Calculated properties

According to GGA-PBEsol, CoNiB (cobalt nickel boride) (Ima2, No. 46) (-0.8% equibiaxial strain in (001)) has a first-shell Co bond distance (max.) of 2.644 angstrom and an out-of-plane strain normal to (001) of 0.776 %. According to GGA-PBE, CoNiSi2 (cobalt nickel silicide) (Pmn21, No. 31) (-0.5% equibiaxial strain in (100)) has a first-shell Co bond distance (max.) of 2.743 angstrom and an out-of-plane strain normal to (100) of 0.894 %. According to GGA-PBE, CoCuAl2 intermetallic (Cmme, No. 67) has a first-shell Co bond distance (max.) of 3.076 angstrom. At the GGA-PBEsol level, Co2PdNiGe4 (cobalt palladium nickel germanide) (Pm, No. 6) (+1.5% equibiaxial strain in (001)) (remark: doubtful) shows a first-shell Co bond distance (max.) of 2.846 angstrom. According to GGA-PBEsol, Lu2CoRu5B4 (lutetium cobalt ruthenium boride) (Cmmm, No. 65) (-1% equibiaxial strain in (010)) has a first-shell Co bond distance (max.) of 2.087 angstrom and an out-of-plane strain normal to (010) of 0.949 %. At the DFT-LDA level, CuCo2GaO4 (C2/m) (+1.6% biaxial strain in the (100) plane) shows a first-shell Co bond distance (max.) of 1.898 angstrom and an out-of-plane strain normal to (100) of -1.053 %. According to GGA-PBEsol, Co3Pt2Ni3 intermetallic (Pm, No. 6) (+1.5% uniaxial deformation along [010]) has a first-shell Co bond distance (max.) of 2.648 angstrom and a mean ε_trans of -0.424 %. At the GGA-PBE level, FeCoPtNi intermetallic (Pmmm, No. 47) (pressure: 3 GPa) shows a first-shell Co bond distance (max.) of 2.603 angstrom and a ΔV/V0 of -1.415 %. According to GGA-PBEsol, Ti3NbCo12 intermetallic (Cmmm, No. 65) (pressure: 10 GPa) has a first-shell Co bond distance (max.) of 2.493 angstrom and a ΔV/V0 of -3.673 %. At the GGA-PBEsol level, CoPdSi2 (cobalt palladium silicide) (P21, No. 4) (-1.2% uniaxial deformation along [100]) shows a first-shell Co bond distance (max.) of 2.874 angstrom and a mean ε_trans of 0.470 %. According to GGA-PBE, CoNi3B2 (cobalt nickel boride) (Fmm2, No. 42) (+3% uniaxial deformation along [001]) has a first-shell Co bond distance (max.) of 2.707 angstrom and a mean ε_trans of -0.856 %. At the GGA-PBEsol level, Ru3Co (Imm2) (-3% uniaxial strain along [010]) shows a first-shell Co bond distance (max.) of 2.703 angstrom and a mean ε_trans of 0.857 %. According to GGA-PBE, Co2Ir2NiCu3 (P1) has a first-shell Co bond distance (max.) of 2.711 angstrom. At the GGA-PBEsol level, CoNi3Si8 (cobalt nickel silicide) (Pmmm, No. 47) (pressure: 5 GPa) shows a first-shell Co bond distance (max.) of 2.289 angstrom and a ΔV/V0 of -2.832 %. According to GGA-PBEsol, CoNi7Si3Ge (Pm, No. 6) (+2.4% uniaxial deformation along [001]) has a first-shell Co bond distance (max.) of 2.669 angstrom and a mean ε_trans of -0.818 %. At the GGA-PBEsol level, Ag3CuCo2Sn2 intermetallic (Amm2, No. 38) (-1.5% uniaxial deformation along [100]) shows a first-shell Co bond distance (max.) of 2.865 angstrom and a mean ε_trans of 0.482 %. According to GGA-PBEsol, Co2Pt3Ni intermetallic (C2/m, No. 12) (-1% equibiaxial strain in (001)) has a first-shell Co bond distance (max.) of 2.725 angstrom and an out-of-plane strain normal to (001) of 1.015 %. At the GGA-PBEsol level, Ir3Co intermetallic (Cmmm, No. 65) shows a first-shell Co bond distance (max.) of 2.677 angstrom. According to GGA-PBE, Fe3CoB2 (iron cobalt boride) (Fmm2, No. 42) (+0.8% uniaxial deformation along [010]) has a first-shell Co bond distance (max.) of 2.696 angstrom and a mean ε_trans of -0.196 %. According to GGA-PBEsol, RhCo11 (Pmm2) has a first-shell Co bond distance (max.) of 2.524 angstrom. According to GGA-PBEsol, CrPt2CoO4 (chromium platinum cobalt oxide) (P-1, No. 2) (+2.4% equibiaxial strain in (010)) has a first-shell Co bond distance (max.) of 1.927 angstrom and an out-of-plane strain normal to (010) of -2.587 %. According to GGA-PBEsol, CoNi3Si4 (cobalt nickel silicide) (Pm, No. 6) (-1.5% equibiaxial strain in (010)) has a first-shell Co bond distance (max.) of 2.328 angstrom and an out-of-plane strain normal to (010) of 2.681 %. At the GGA-PBE level, Fe7Co6Ni intermetallic (P2/m, No. 10) (+0.5% equibiaxial strain in (001)) shows a first-shell Co bond distance (max.) of 2.480 angstrom and an out-of-plane strain normal to (001) of -0.526 %. According to GGA-PBE, CoCrGe2 (P21) (-2% uniaxial strain along [001]) has a first-shell Co bond distance (max.) of 2.978 angstrom and a mean ε_trans of 0.636 %.